Calculated properties

DFT-PBEsol predicts that the point defect Sn_Nb in KNaLaNbO5 (P4/nmm, No. 129) (1 in every 4 substituted) has a M_tot per cell of 1 μ_B and a largest on-site spin moment of 0.094 μ_B. BEEF-vdW gives Ba2WInO6 (Fm-3m) a mean density of states in a window of roughly ±0.4 eV centred on E_F of 0.598 states/eV per atom. rev-vdW-DF2 gives the point defect Hf_Bi⁰ in Hf6GaBi2 (P-62m, No. 189) (simulation box of 27 atoms) a mean density of states in a window of roughly ±0.4 eV centred on E_F of 0.631 states/eV per atom. hybrid DFT (HSE06) predicts that Ge substituting for Ga in InGa3PSb3 (R3m) (1 in 12) has a calculated HOMO-LUMO gap of 0.000 eV. DFT-PBEsol gives Nb3Ir4Zn (P4/mmm, No. 123) a mean density of states in a window of roughly ±0.2 eV centred on E_F of 0.787 states/eV per atom, a G_H of 105.1 GPa, a Young's modulus (Voigt–Reuss–Hill average) of 278.3 GPa, a C11 of 407.8 GPa, a C12 of 156.1 GPa and a C13 of 219.0 GPa. DFT (LDA) predicts that SnGe9Si2 (P-4m2) has a calculated HOMO-LUMO gap of 0.075 eV. DFT (r2SCAN) predicts that Hg4Po3Te (Pm-3m, No. 221) has a mean density of states in a window of roughly ±0.4 eV centred on E_F of 0.534 states/eV per atom and a formation energy referenced to the Fm-3m phases of HgPo and HgTe of 3.935 meV atom⁻¹. r²SCAN-L predicts that the point defect Sc_Sn⁰ in Sc6Sn2O (P-3m1, No. 164) (simulation box of 27 atoms) has a mean density of states in a window of roughly ±0.4 eV centred on E_F of 1.064 states/eV per atom. HSE12 predicts that BaVRuO6 (P312, No. 149) (remark: not the ground state) has a direction-averaged hole mass m_h (harmonic mean) of 1.228 m₀ and a largest on-site spin moment of 1.863 μ_B. DFT (r2SCAN) gives the (110) Ti3MoGa2 surface (P4/mmm, No. 123) (thickness t = 4.5 Å) a surface energy σ of 2.00 J m-2. r²SCAN+rVV10 gives the point defect F_i⁰ in MnZn2WO6 (R3, No. 146) (simulation box of 40 atoms) (remark: not the ground state) a M_tot per cell of 19 μ_B and a largest on-site spin moment of 4.335 μ_B. SevenNet-l3i5 (machine-learned potential) gives the point defect Nb_Ta⁰ in TaNbSn (I4mm, No. 107) (27-atom host supercell, chemical potentials taken from the elemental phases) an E_form of -0.25 eV. DFT (r2SCAN) predicts that In3Al3P5Sb (Cm) has an a-axis length of 15.19 Å, a unit-cell parameter b of 4.089 Å and a unit-cell parameter c of 9.782 Å. PET-OMat-S (machine-learned potential) predicts that a neutral vanadium-on-Ge antisite in Sc2V2Ge2N (I4/mmm, No. 139) (35-atom host supercell, chemical potentials taken from the elemental phases) has an E_form of 3.00 eV. DFT (r2SCAN) predicts that a neutral Pt vacancy (next to 8 Pt, 2 Sb and 2 Zn) in Pt6ZnSb (P4/mmm) (32-atom cell) has a mean radial displacement of the defect's first coordination shell (positive outward) of -0.063 Å and a maximum host-atom displacement of 0.222 Å. DFT-PBEsol gives the point defect Pt_Cd in CdAs2 (I4122, No. 98) (1 in every 8 substituted) a ΔE_sub of 0.75 eV.